DFT results

Within r²SCAN, Li2Rh [P6/mmm] is found to have a mean Bader charge (Li) of 0.84 e and a mean Bader charge (Rh) of -1.68 e.
Within r2SCAN+U, Mn2O3F [Imma, #74] is found to have a mean Bader charge (Mn) of 1.99 e, a mean Bader charge (O) of -1.08 e and a mean Bader charge (F) of -0.74 e.
Y2HfIr4Si3 [P-4m2] was studied in r²SCAN, where its mean Bader charge (Y) equals 1.81 e, its mean Bader charge (Hf) equals 1.60 e, its mean Bader charge (Ir) equals -1.81 e and its mean Bader charge (Si) equals 0.68 e.
Within r²SCAN, ScZrNi [Pnma] is found to have a mean Bader charge (Sc) of 1.39 e, a mean Bader charge (Zr) of 1.04 e and a mean Bader charge (Ni) of -2.43 e.
Within r²SCAN, beta-NaFeO2-type InLiS2 is found to have a mean Bader charge (Li) of 0.89 e, a mean Bader charge (In) of 1.36 e and a mean Bader charge (S) of -1.12 e.
Ru3Zr2Y [P4/mmm, #123] was studied in r²SCAN, where its mean Bader charge (Y) equals 1.52 e, its mean Bader charge (Zr) equals 1.56 e and its mean Bader charge (Ru) equals -1.55 e.
InCu4Zr [F-43m, #216] was studied in r²SCAN, where its mean Bader charge (Zr) equals 1.48 e, its mean Bader charge (Cu) equals -0.38 e and its mean Bader charge (In) equals 0.05 e.
Within r²SCAN, Ga3Ca2Ba2 [C2/m, #12] is found to have a mean Bader charge (Ba) of 0.99 e, a mean Bader charge (Ca) of 1.25 e and a mean Bader charge (Ga) of -1.49 e.
Hg2O4N [P21/c, #14] was studied in r2SCAN+rVV10, where its mean Bader charge (Hg) equals 0.88 e, its mean Bader charge (N) equals 0.88 e and its mean Bader charge (O) equals -0.66 e.
Within r²SCAN, TaCaGe3 [P63/mmc, #194] is found to have a mean Bader charge (Ca) of 1.42 e, a mean Bader charge (Ta) of 0.93 e and a mean Bader charge (Ge) of -0.78 e.
Ca4BiAsI2 [P2/m] was studied in r2SCAN+rVV10, where its mean Bader charge (Ca) equals 1.44 e, its mean Bader charge (Bi) equals -1.94 e, its mean Bader charge (As) equals -2.05 e and its mean Bader charge (I) equals -0.88 e.
TaTiTe4 [C2/m, #12] was studied in r2SCAN+rVV10, where its mean Bader charge (Ti) equals 1.45 e, its mean Bader charge (Ta) equals 1.37 e and its mean Bader charge (Te) equals -0.70 e.
Within r²SCAN, RuCaPF [P4/nmm, #129] is found to have a mean Bader charge (Ca) of 1.60 e, a mean Bader charge (Ru) of -0.17 e, a mean Bader charge (P) of -0.57 e and a mean Bader charge (F) of -0.87 e.
Within r2SCAN+rVV10, C12H9O3PSe [R3c, #161] is found to have a mean Bader charge (C) of 0.04 e, a mean Bader charge (H) of 0.12 e, a mean Bader charge (P) of 2.30 e, a mean Bader charge (O) of -1.14 e and a mean Bader charge (Se) of -0.49 e.
Within r²SCAN, ordered MnAs0.75P0.25 [Pmm2, #25] is found to have a mean Bader charge (Mn) of 0.90 e, a mean Bader charge (As) of -0.85 e and a mean Bader charge (P) of -1.03 e.
rock-salt NdTe was studied in r2SCAN+rVV10, where its mean Bader charge (Nd) equals 1.50 e and its mean Bader charge (Te) equals -1.50 e.
Within r²SCAN, Zn6Mg5Sr3 [Immm, #71] is found to have a mean Bader charge (Sr) of 1.26 e, a mean Bader charge (Mg) of 0.87 e and a mean Bader charge (Zn) of -1.36 e.
Within r²SCAN, WSr3N4 [Pmn21, #31] is found to have a mean Bader charge (Sr) of 1.48 e, a mean Bader charge (W) of 2.37 e and a mean Bader charge (N) of -1.71 e.
Cs3La2AcS6 [C2/m] was studied in r2SCAN+rVV10, where its mean Bader charge (Cs) equals 0.79 e, its mean Bader charge (La) equals 1.93 e, its mean Bader charge (Ac) equals 2.06 e and its mean Bader charge (S) equals -1.38 e.
Ca5As2OS [Cmc21] was studied in r²SCAN, where its mean Bader charge (Ca) equals 1.44 e, its mean Bader charge (As) equals -2.08 e, its mean Bader charge (O) equals -1.53 e and its mean Bader charge (S) equals -1.54 e.
Sc2Y6La [P-62m, #189] was studied in r²SCAN, where its mean Bader charge (La) equals -0.96 e, its mean Bader charge (Y) equals 0.37 e and its mean Bader charge (Sc) equals -0.62 e.
Within r²SCAN, InPd8Mn2 [C2/m, #12] is found to have a mean Bader charge (Mn) of 0.91 e, a mean Bader charge (Pd) of -0.33 e and a mean Bader charge (In) of 0.83 e.
Within r2SCAN+rVV10, C7H7BrN2O [P-1, #2] is found to have a mean Bader charge (C) of 0.47 e, a mean Bader charge (H) of 0.19 e, a mean Bader charge (O) of -1.22 e, a mean Bader charge (N) of -1.34 e and a mean Bader charge (Br) of -0.73 e.
Within r2SCAN+rVV10, Ta2CTe2 [R-3m] is found to have a mean Bader charge (Ta) of 1.57 e, a mean Bader charge (C) of -2.01 e and a mean Bader charge (Te) of -0.57 e.
Within r²SCAN, AgIr3Sc4 [P4/mmm, #123] is found to have a mean Bader charge (Sc) of 1.61 e, a mean Bader charge (Ir) of -1.78 e and a mean Bader charge (Ag) of -1.12 e.
Co2La7SrLiO16 [P1, #1] was studied in r2SCAN+U, where its mean Bader charge (Li) equals 0.89 e, its mean Bader charge (Sr) equals 1.59 e, its mean Bader charge (La) equals 2.11 e, its mean Bader charge (Co) equals 1.60 e and its mean Bader charge (O) equals -1.28 e.
Within r²SCAN, Nb6Mg3O11 [P-3m1, #164] is found to have a mean Bader charge (Mg) of 1.75 e, a mean Bader charge (Nb) of 1.69 e and a mean Bader charge (O) of -1.40 e.
Within r²SCAN, Y3SbO7 [P-1, #2] is found to have a mean Bader charge (Y) of 2.25 e, a mean Bader charge (Sb) of 3.07 e and a mean Bader charge (O) of -1.40 e.
Within r2SCAN+rVV10, Au2MgF8 [C2/m, #12] is found to have a mean Bader charge (Mg) of 1.81 e, a mean Bader charge (Au) of 1.59 e and a mean Bader charge (F) of -0.62 e.
Within r2SCAN+rVV10, PdCu2Rb2Br6 [C2/m, #12] is found to have a mean Bader charge (Rb) of 0.85 e, a mean Bader charge (Cu) of 0.53 e, a mean Bader charge (Pd) of 0.36 e and a mean Bader charge (Br) of -0.52 e.
AlSc2 [P63/mmc, #194] was studied in r²SCAN, where its mean Bader charge (Sc) equals 1.21 e and its mean Bader charge (Al) equals -2.41 e.
Within r²SCAN, IrBaN [P42/mmc, #131] is found to have a mean Bader charge (Ba) of 1.36 e, a mean Bader charge (Ir) of -0.11 e and a mean Bader charge (N) of -1.25 e.